the gas-phase dissociation PbO → Pb + O by CCSD(T)//ωB97X-D3(BJ) (remark: not checked against measurements; some of this molecule's thresholds have a large triples correction; an atom's spin-orbit lowering may be too small) => dissociation energy at 0 K 4.20 eV
the gas-phase dissociation SiCl4 → SiCl3 + Cl by B2GP-PLYP-D3(BJ)//ωB97X-D3(BJ) (remark: not checked against measurements) => dissociation energy at 0 K 4.59 eV
removal of one fluorine atom from an isolated ZrOF molecule to leave ZrO by r²SCAN-D4//ωB97X-D3(BJ) (remark: not checked against measurements; a ground state's spin is unsure) => dissociation energy at 0 K 6.41 eV
gas-phase dissociation HfCpF3 → HfF3 + Cp by B2GP-PLYP-D3(BJ)//ωB97X-D3(BJ) (remark: not checked against measurements) => dissociation energy at 0 K 4.48 eV
gas-phase dissociation SiPhCl3 → SiPhCl2 + Cl by ωB97M-V//ωB97X-D3(BJ) (remark: not checked against measurements) => dissociation energy at 0 K 4.82 eV
gas-phase dissociation PH(NMe2) → PH + NMe2 by B2GP-PLYP-D3(BJ)//ωB97X-D3(BJ) (remark: not checked against measurements) => dissociation energy at 0 K 2.91 eV
gas-phase dissociation AlH(OSiMe3) → AlH + OSiMe3 by CCSD(T)//ωB97X-D3(BJ) (remark: not checked against measurements) => dissociation energy at 0 K 4.33 eV
the gas-phase dissociation GaClI → GaI + Cl by PBE0-D3(BJ)//ωB97X-D3(BJ) (remark: not checked against measurements) => dissociation energy at 0 K 2.28 eV